Simulation summary

formula	symmetry	system	functional	V/N [A^3/atom]
wolframite-type scandium tantalate	-	-	HSE06	11.7
BaCu2O3	Cmmm	-1% biaxial strain in the (001) plane	SevenNet-0 (machine-learned potential)	15.3